First-principles data

C4H10N2S4 [P2_1/c]; r²SCAN+D3(BJ) (remark: doubtful); harmonic mean of the directional hole effective masses: 1.328 mₑ